Relaxed structures from a DFT study of O3 adsorbed on Ru(0001) precovered with 9.8 CO per nm²

They can include metastable forms and reference structures, such as a clean host or a free molecule. Learned potentials proposed many of the starting structures, and made any amorphous part.

A slab (C10O13Ru64), relaxed in rev-vdW-DF2 with the first 32 atoms held:
87
Lattice="10.8425 0 0 -5.4212 9.3898 0 0 0 22.5" pbc="T T F"
Ru 0 1.565 6
Ru 2.711 1.565 6
Ru 5.421 1.565 6
Ru 8.132 1.565 6
Ru -1.355 3.912 6
Ru 1.355 3.912 6
Ru 4.066 3.912 6
Ru 6.777 3.912 6
Ru -2.711 6.26 6
Ru 0 6.26 6
Ru 2.711 6.26 6
Ru 5.421 6.26 6
Ru -4.066 8.607 6
Ru -1.355 8.607 6
Ru 1.355 8.607 6
Ru 4.066 8.607 6
Ru 1.355 0.783 8.138
Ru 4.066 0.783 8.138
Ru 6.777 0.783 8.138
Ru 9.487 0.783 8.138
Ru 0 3.13 8.138
Ru 2.711 3.13 8.138
Ru 5.421 3.13 8.138
Ru 8.132 3.13 8.138
Ru -1.355 5.477 8.138
Ru 1.355 5.477 8.138
Ru 4.066 5.477 8.138
Ru 6.777 5.477 8.138
Ru -2.711 7.825 8.138
Ru 0 7.825 8.138
Ru 2.711 7.825 8.138
Ru 5.421 7.825 8.138
Ru 5.416 1.57 10.242
Ru 8.146 1.569 10.237
Ru -1.361 3.901 10.237
Ru 1.36 3.909 10.238
Ru 4.082 3.899 10.238
Ru 6.783 3.9 10.246
Ru -2.705 6.256 10.244
Ru 5.424 6.257 10.244
Ru -1.342 8.605 10.232
Ru 1.361 8.592 10.244
Ru 4.062 8.605 10.231
Ru 0.019 1.558 10.263
Ru 2.705 1.559 10.263
Ru 0.015 6.262 10.254
Ru 2.704 6.262 10.257
Ru -4.06 8.635 10.3
Ru 6.779 0.796 12.344
Ru 4.08 0.803 12.411
Ru 9.475 0.801 12.409
Ru -0.027 3.132 12.41
Ru 2.745 3.127 12.416
Ru 5.415 3.125 12.385
Ru 8.144 3.122 12.389
Ru -1.337 5.461 12.363
Ru 1.355 5.499 12.384
Ru 4.053 5.458 12.364
Ru 6.777 5.537 12.4
Ru -2.767 7.767 12.385
Ru 0.021 7.809 12.417
Ru 2.695 7.811 12.415
Ru 5.479 7.767 12.393
Ru 1.357 0.746 12.483
C 6.803 3.904 13.835
O -4.063 7.043 13.779
C -1.195 2.219 13.944
C 1.372 3.699 13.879
C 1.345 7.14 13.94
C -1.276 8.627 13.861
C 4.023 8.628 13.857
C 3.884 2.211 13.951
C 6.782 0.818 14.27
C -1.347 5.456 14.286
C 4.065 5.457 14.287
O 1.368 0.69 14.378
O 1.357 3.845 15.049
O 6.778 3.924 15.017
O -1.39 8.567 15.035
O 4.101 8.57 15.034
O -1.261 2.271 15.117
O 3.97 2.264 15.122
O 1.358 7.051 15.113
O 6.782 0.825 15.417
O -1.361 5.456 15.432
O 4.08 5.46 15.432
O -4.083 9.314 15.371

A slab (C10O13Ru64), relaxed in rev-vdW-DF2 with the first 32 atoms held:
87
Lattice="10.8425 0 0 -5.4212 9.3898 0 0 0 22.5" pbc="T T F"
Ru 0 1.565 6
Ru 2.711 1.565 6
Ru 5.421 1.565 6
Ru 8.132 1.565 6
Ru -1.355 3.912 6
Ru 1.355 3.912 6
Ru 4.066 3.912 6
Ru 6.777 3.912 6
Ru -2.711 6.26 6
Ru 0 6.26 6
Ru 2.711 6.26 6
Ru 5.421 6.26 6
Ru -4.066 8.607 6
Ru -1.355 8.607 6
Ru 1.355 8.607 6
Ru 4.066 8.607 6
Ru 1.355 0.783 8.138
Ru 4.066 0.783 8.138
Ru 6.777 0.783 8.138
Ru 9.487 0.783 8.138
Ru 0 3.13 8.138
Ru 2.711 3.13 8.138
Ru 5.421 3.13 8.138
Ru 8.132 3.13 8.138
Ru -1.355 5.477 8.138
Ru 1.355 5.477 8.138
Ru 4.066 5.477 8.138
Ru 6.777 5.477 8.138
Ru -2.711 7.825 8.138
Ru 0 7.825 8.138
Ru 2.711 7.825 8.138
Ru 5.421 7.825 8.138
Ru 2.719 1.555 10.241
Ru 5.416 1.556 10.226
Ru 8.14 1.555 10.248
Ru 6.776 3.916 10.248
Ru 2.73 6.264 10.243
Ru -4.054 8.608 10.246
Ru -1.358 8.612 10.245
Ru 0.011 1.564 10.254
Ru -1.338 3.916 10.263
Ru 1.355 3.916 10.259
Ru 4.081 3.918 10.251
Ru 0.007 6.249 10.259
Ru 5.431 6.236 10.254
Ru -2.702 6.262 10.251
Ru 1.373 8.609 10.251
Ru 4.056 8.621 10.258
Ru 8.124 3.12 12.35
Ru 1.392 5.499 12.341
Ru 4.086 5.475 12.341
Ru 2.721 7.84 12.344
Ru 1.381 0.768 12.423
Ru 4.046 0.771 12.393
Ru 6.796 0.764 12.416
Ru 9.464 0.769 12.419
Ru 2.713 3.134 12.352
Ru -0.008 3.187 12.399
Ru 5.416 3.155 12.413
Ru -1.312 5.44 12.405
Ru 6.756 5.462 12.42
Ru 0.008 7.82 12.352
Ru 5.392 7.802 12.363
Ru -2.709 7.85 12.422
C 8.082 0.092 13.919
C 0.036 1.409 13.874
C 5.43 1.55 13.86
C 5.484 4.604 13.918
C -2.815 6.335 13.872
C -2.828 9.315 13.958
O -0.566 4.36 14.08
C 2.72 3.082 14.277
C 8.054 3.079 14.279
O 1.455 5.536 14.297
C 5.281 7.736 14.279
C -0.037 7.847 14.277
O -0.008 1.543 15.047
O 5.382 1.538 15.042
O 0.383 4.905 14.989
O -2.724 6.255 15.048
O 5.329 4.711 15.082
O -2.772 9.347 15.133
O 2.681 9.289 15.082
O 2.733 3.031 15.422
O 7.99 3.041 15.422
O 5.236 7.71 15.425
O -0.077 7.883 15.421

A slab (C10O13Ru64), relaxed in rev-vdW-DF2 with the first 32 atoms held:
87
Lattice="10.8425 0 0 -5.4212 9.3898 0 0 0 22.5" pbc="T T F"
Ru 0 1.565 6
Ru 2.711 1.565 6
Ru 5.421 1.565 6
Ru 8.132 1.565 6
Ru -1.355 3.912 6
Ru 1.355 3.912 6
Ru 4.066 3.912 6
Ru 6.777 3.912 6
Ru -2.711 6.26 6
Ru 0 6.26 6
Ru 2.711 6.26 6
Ru 5.421 6.26 6
Ru -4.066 8.607 6
Ru -1.355 8.607 6
Ru 1.355 8.607 6
Ru 4.066 8.607 6
Ru 1.355 0.783 8.138
Ru 4.066 0.783 8.138
Ru 6.777 0.783 8.138
Ru 9.487 0.783 8.138
Ru 0 3.13 8.138
Ru 2.711 3.13 8.138
Ru 5.421 3.13 8.138
Ru 8.132 3.13 8.138
Ru -1.355 5.477 8.138
Ru 1.355 5.477 8.138
Ru 4.066 5.477 8.138
Ru 6.777 5.477 8.138
Ru -2.711 7.825 8.138
Ru 0 7.825 8.138
Ru 2.711 7.825 8.138
Ru 5.421 7.825 8.138
Ru 5.424 1.578 10.239
Ru 8.137 1.56 10.244
Ru -1.348 3.911 10.244
Ru 1.365 3.916 10.232
Ru 4.073 3.899 10.237
Ru 6.774 3.914 10.247
Ru -2.721 6.252 10.239
Ru 2.702 6.265 10.248
Ru 5.437 6.261 10.238
Ru -1.35 8.604 10.238
Ru 4.068 8.598 10.232
Ru 0.032 1.547 10.301
Ru 2.704 1.557 10.262
Ru 0.014 6.266 10.254
Ru -4.061 8.617 10.262
Ru 1.358 8.592 10.254
Ru 4.08 5.47 12.345
Ru 4.081 0.808 12.407
Ru 6.758 0.776 12.362
Ru 9.468 0.859 12.384
Ru -0.076 3.11 12.385
Ru 2.739 3.131 12.414
Ru 5.416 3.127 12.384
Ru 8.187 3.098 12.409
Ru -1.358 5.498 12.362
Ru 1.352 5.501 12.418
Ru 6.777 5.484 12.384
Ru -2.723 7.799 12.405
Ru 0.022 7.812 12.39
Ru 2.69 7.816 12.418
Ru 5.437 7.8 12.416
Ru 1.329 0.798 12.485
O -1.345 2.342 13.777
C 6.806 3.898 13.831
C 1.437 3.943 13.863
C 1.442 6.993 13.945
C 4.083 8.52 13.863
C -1.485 8.685 13.867
C 3.846 2.255 13.95
C -4.107 7.277 13.951
C 6.77 0.785 14.285
C 4.112 5.449 14.271
C -1.362 5.486 14.285
O 1.283 0.825 14.378
O 1.313 3.899 15.036
O 6.79 3.904 15.015
O -1.391 8.627 15.042
O 4.058 8.652 15.036
O 3.947 2.288 15.121
O 1.381 7.027 15.119
O -4.072 7.175 15.121
O 6.783 0.796 15.43
O 0.632 1.201 15.382
O 4.123 5.442 15.417
O -1.365 5.469 15.43

A slab (C10O13Ru64), relaxed in rev-vdW-DF2 with the first 32 atoms held:
87
Lattice="10.8425 0 0 -5.4212 9.3898 0 0 0 25" pbc="T T F"
Ru 0 1.565 6
Ru 2.711 1.565 6
Ru 5.421 1.565 6
Ru 8.132 1.565 6
Ru -1.355 3.912 6
Ru 1.355 3.912 6
Ru 4.066 3.912 6
Ru 6.777 3.912 6
Ru -2.711 6.26 6
Ru 0 6.26 6
Ru 2.711 6.26 6
Ru 5.421 6.26 6
Ru -4.066 8.607 6
Ru -1.355 8.607 6
Ru 1.355 8.607 6
Ru 4.066 8.607 6
Ru 1.355 0.783 8.138
Ru 4.066 0.783 8.138
Ru 6.777 0.783 8.138
Ru 9.487 0.783 8.138
Ru 0 3.13 8.138
Ru 2.711 3.13 8.138
Ru 5.421 3.13 8.138
Ru 8.132 3.13 8.138
Ru -1.355 5.477 8.138
Ru 1.355 5.477 8.138
Ru 4.066 5.477 8.138
Ru 6.777 5.477 8.138
Ru -2.711 7.825 8.138
Ru 0 7.825 8.138
Ru 2.711 7.825 8.138
Ru 5.421 7.825 8.138
Ru 0 1.554 10.237
Ru 5.431 1.553 10.235
Ru -1.338 3.92 10.235
Ru 6.768 3.921 10.235
Ru 0.003 6.246 10.241
Ru 5.429 6.244 10.242
Ru 2.717 6.267 10.235
Ru 8.139 1.548 10.251
Ru 2.718 1.56 10.274
Ru 1.358 3.915 10.264
Ru 4.076 3.912 10.263
Ru -2.702 6.257 10.271
Ru -4.049 8.609 10.253
Ru -1.362 8.611 10.256
Ru 1.374 8.61 10.262
Ru 4.056 8.612 10.263
Ru 2.712 3.087 12.297
Ru 8.134 3.143 12.337
Ru 1.396 0.777 12.356
Ru 4.023 0.77 12.358
Ru 6.797 0.769 12.431
Ru 9.475 0.77 12.434
Ru 0.013 3.152 12.447
Ru 5.411 3.152 12.449
Ru -1.343 5.473 12.395
Ru 1.334 5.463 12.426
Ru 4.089 5.46 12.428
Ru 6.772 5.473 12.393
Ru -0.012 7.827 12.369
Ru 2.712 7.844 12.402
Ru 5.439 7.827 12.367
Ru -2.709 7.863 12.364
C -2.701 6.209 13.819
C 8.122 0.083 13.949
C -0.011 1.635 13.864
C 5.463 1.629 13.86
C 2.717 6.126 13.883
C 0.244 4.543 13.983
C 5.146 4.517 13.992
C 8.133 3.17 14.262
C -0.041 7.826 14.287
C 5.462 7.828 14.285
O 0.155 1.496 15.028
O 5.271 1.481 15.019
O -2.713 6.331 14.998
O 8.13 0.013 15.125
O 2.709 6.248 15.058
O 0.155 4.61 15.154
O 5.243 4.591 15.161
O 8.132 3.176 15.409
O -0.045 7.819 15.434
O 5.462 7.822 15.433
O 2.684 3.151 16.773
O 2.696 0.977 16.998
O 2.693 2.13 17.538

A slab (C10O13Ru64), relaxed in rev-vdW-DF2 with the first 32 atoms held:
87
Lattice="10.8425 0 0 -5.4212 9.3898 0 0 0 25" pbc="T T F"
Ru 0 1.565 6
Ru 2.711 1.565 6
Ru 5.421 1.565 6
Ru 8.132 1.565 6
Ru -1.355 3.912 6
Ru 1.355 3.912 6
Ru 4.066 3.912 6
Ru 6.777 3.912 6
Ru -2.711 6.26 6
Ru 0 6.26 6
Ru 2.711 6.26 6
Ru 5.421 6.26 6
Ru -4.066 8.607 6
Ru -1.355 8.607 6
Ru 1.355 8.607 6
Ru 4.066 8.607 6
Ru 1.355 0.783 8.138
Ru 4.066 0.783 8.138
Ru 6.777 0.783 8.138
Ru 9.487 0.783 8.138
Ru 0 3.13 8.138
Ru 2.711 3.13 8.138
Ru 5.421 3.13 8.138
Ru 8.132 3.13 8.138
Ru -1.355 5.477 8.138
Ru 1.355 5.477 8.138
Ru 4.066 5.477 8.138
Ru 6.777 5.477 8.138
Ru -2.711 7.825 8.138
Ru 0 7.825 8.138
Ru 2.711 7.825 8.138
Ru 5.421 7.825 8.138
Ru 8.139 1.572 10.226
Ru -2.704 6.255 10.242
Ru 0.002 6.253 10.233
Ru 5.429 6.25 10.236
Ru 0.003 1.55 10.26
Ru 2.719 1.567 10.253
Ru 5.429 1.55 10.26
Ru -1.36 3.912 10.252
Ru 1.375 3.921 10.259
Ru 4.06 3.921 10.263
Ru 6.788 3.911 10.25
Ru 2.718 6.248 10.263
Ru -4.079 8.617 10.256
Ru -1.333 8.618 10.253
Ru 1.356 8.615 10.258
Ru 4.077 8.612 10.259
Ru 1.371 0.793 12.349
Ru 4.059 0.793 12.348
Ru 2.712 3.144 12.315
Ru 6.757 0.78 12.416
Ru 9.509 0.78 12.422
Ru 0.051 3.134 12.384
Ru 5.38 3.13 12.387
Ru 8.131 3.158 12.417
Ru -1.372 5.47 12.418
Ru 1.385 5.466 12.353
Ru 4.032 5.46 12.354
Ru 6.799 5.471 12.415
Ru 2.714 7.792 12.378
Ru -2.707 7.865 12.363
Ru 0.004 7.851 12.435
Ru 5.424 7.856 12.436
C 8.158 1.591 13.877
C 8.136 4.672 13.946
C -0.114 6.308 13.856
C 5.556 6.302 13.852
C 0.14 9.306 13.928
C 5.276 9.318 13.932
C 0.195 3.125 14.296
C 5.224 3.117 14.296
C 2.712 7.71 14.296
C -2.709 7.929 14.283
O 0.08 6.187 15.019
O 5.341 6.182 15.011
O 0.036 0.037 15.092
O 5.394 0.033 15.09
O 8.133 1.585 15.061
O -2.707 4.689 15.124
O 0.254 3.116 15.443
O 5.155 3.106 15.444
O 2.711 7.686 15.444
O -2.711 7.939 15.431
O 2.722 1.645 16.911
O 2.868 1.476 18.17
O 2.838 2.504 18.917
